Within HSE06 on r2SCAN geometries, an O atom (bonded to 1 In, 1 Ga and 2 Zn; 2.25 Å from the defect) at interstitial H (charge -1; as H on metal; nearest metals Zn at 1.6 Å, Ga at 2.0 Å, Zn at 2.2 Å, Zn at 2.8 Å and Ga at 2.9 Å) in a-InGaZnO4 (cooling rate 3 K/ps) (remark: such values missed their lab check; a learned potential made the glass; usually not the lowest form at this charge; the sign means little, as η is near 1) is found to have a ¹⁷O C_Q of -1.49 MHz.

Within LAK on r2SCAN geometries, an O atom (bonded to 1 In, 1 Ga and 1 Zn; 2.78 Å from the defect) at an O vacancy holding two H (charge 0; as two H on metals; the missing O was bonded to 2 Ga and 1 Zn; nearest metals Ga at 1.9 Å, Ga at 2.0 Å, Zn at 2.2 Å, Ga at 3.1 Å and Ga at 3.2 Å) in amorphous In-Ga-Zn oxide (In:Ga:Zn = 1:3:2) (remark: such values missed their lab check; a learned potential made the glass) is found to have a ¹⁷O C_Q of 4.25 MHz.

An O atom (bonded to 2 In and 2 Zn; 3.03 Å from the defect) at an O vacancy holding one H (charge +1; as H on metal; the missing O was bonded to 3 In and 1 Zn; nearest metals Zn at 1.8 Å, In at 2.2 Å, In at 2.3 Å, In at 2.5 Å and In at 3.6 Å) in amorphous In-Ga-Zn oxide (In:Ga:Zn = 5:1:3) was studied in DFT-r2SCAN (remark: such values missed their lab check; a learned potential made the glass; the sign means little, as η is near 1), where its ¹⁷O C_Q equals -2.28 MHz and its ηQ equals 0.95.

Within HSE06 on r2SCAN geometries, an O atom (bonded to 2 In and 2 Zn; 2.81 Å from the defect) at interstitial H (charge +1; as a hydroxyl; nearest metals In at 2.5 Å, In at 2.6 Å, In at 2.9 Å, In at 3.2 Å and Zn at 3.2 Å) in In-Zn-O in the amorphous phase (In:Zn at. ratio 1:1) (remark: such values missed their lab check; a learned potential made the glass; includes a lasting rearrangement of the glass) is found to have a ¹⁷O C_Q of -2.15 MHz.

Within LAK on r2SCAN geometries, an O atom (bonded to 2 In and 2 Zn; 3.21 Å from the defect) (the higher in coupling of 2 such) at an O vacancy holding one H (charge -1; as H on metal; the missing O was bonded to 4 In; nearest metals In at 1.9 Å, In at 2.2 Å, In at 2.3 Å, In at 2.7 Å and Zn at 2.9 Å) in In-Zn-O in the amorphous phase (In:Zn at. ratio 1:2) (remark: such values missed their lab check; a learned potential made the glass; it may ionize in a larger cell; metals trap two of the electrons, and in HSE06 such forms are almost never as stable as charge +1) is found to have a ¹⁷O C_Q of 3.04 MHz.

Within DFT-r2SCAN, an O atom (bonded to 3 In; 2.85 Å from the defect) at interstitial H (charge -1; as a hydroxyl; nearest metals In at 2.7 Å, In at 2.7 Å, In at 3.0 Å, In at 3.3 Å and In at 3.5 Å) in amorphous phase of In-Ga-Zn-O with 3:1:1 cation stoichiometry (remark: such values missed their lab check; a learned potential made the glass; it may ionize in a larger cell; metals trap two of the electrons, and in HSE06 such forms are almost never as stable as charge +1) is found to have a ¹⁷O C_Q of 5.41 MHz and a ηQ of 0.39.

Within HSE06 on r2SCAN geometries, an O atom (bonded to 2 In and 2 Zn; 3.51 Å from the defect) at an O vacancy (charge +2; the missing O was bonded to 2 In and 2 Zn; nearest metals Zn at 2.4 Å, In at 2.4 Å, In at 2.4 Å, Zn at 2.9 Å and Zn at 3.4 Å) in amorphous In-Ga-Zn oxide (In:Ga:Zn = 1:1:4) (remark: such values missed their lab check; a learned potential made the glass) is found to have a ¹⁷O C_Q of 2.35 MHz.

An O atom (bonded to 1 In, 2 Ga and 1 Zn at 1.84 to 2.24 Å) in amorphous phase of In-Ga-Zn-O with 2:2:1 cation stoichiometry (pristine, quenched model 8) was studied in LAK on r2SCAN geometries (remark: such values missed their lab check; a learned potential made the glass), where its ¹⁷O C_Q equals -2.82 MHz.

Within LAK on r2SCAN geometries, an O atom (bonded to 2 In and 1 Zn; 3.43 Å from the defect) at interstitial H (charge -1; as a hydroxyl; nearest metals In at 2.6 Å, In at 2.8 Å, Zn at 2.8 Å, In at 2.9 Å and Zn at 3.0 Å) in amorphous phase of In-Ga-Zn-O with 4:2:3 cation stoichiometry (remark: such values missed their lab check; a learned potential made the glass; it may ionize in a larger cell; metals trap two of the electrons, and in HSE06 such forms are almost never as stable as charge +1) is found to have a ¹⁷O C_Q of 4.50 MHz.

An O atom (bonded to 1 In and 3 Zn at 1.99 to 2.11 Å) in amorphous phase of In-Ga-Zn-O with 5:1:6 cation stoichiometry (pristine, quenched model 4) was studied in DFT-r2SCAN (remark: such values missed their lab check; a learned potential made the glass), where its ¹⁷O C_Q equals -2.45 MHz and its ηQ equals 0.35.

An O atom (bonded to 3 Ga; 2.60 Å from the defect) at interstitial H (charge -1; as H on metal; nearest metals Ga at 1.7 Å, Zn at 1.7 Å, Ga at 2.5 Å, Zn at 2.7 Å and Ga at 3.0 Å) in amorphous phase of In-Ga-Zn-O with 1:2:1 cation stoichiometry was studied in DFT-r2SCAN (remark: such values missed their lab check; a learned potential made the glass; usually not the lowest form at this charge; includes a lasting rearrangement of the glass), where its ¹⁷O C_Q equals 5.43 MHz and its ηQ equals 0.21.

Within DFT-r2SCAN, an O atom (bonded to 3 In at 2.04 to 2.06 Å) in amorphous phase of In-Ga-Zn-O with 2:1:1 cation stoichiometry (pristine, quenched model 4) (remark: such values missed their lab check; a learned potential made the glass) is found to have a ¹⁷O C_Q of 4.81 MHz and a ηQ of 0.37.

Within HSE06 on r2SCAN geometries, an O atom (bonded to 2 In and 1 Ga; 3.17 Å from the defect) at an O vacancy (charge 0; the missing O was bonded to 1 In and 2 Ga; nearest metals Ga at 1.4 Å, Ga at 2.0 Å, In at 2.1 Å, Ga at 3.4 Å and Ga at 3.4 Å) in amorphous In-Ga oxide (In:Ga = 1:2) (remark: such values missed their lab check; a learned potential made the glass) is found to have a ¹⁷O C_Q of 5.32 MHz.